Computed values

- diamond (carbon), palladium at a substitutional site, q = -1, 3 unpaired spins: DFT (r2SCAN) Pd–C interatomic distance (4 closest C neighbours) 1.87 angstrom, Pd–C bond-stretching force constant (4 nearest C neighbours) 24.8 eV/Å²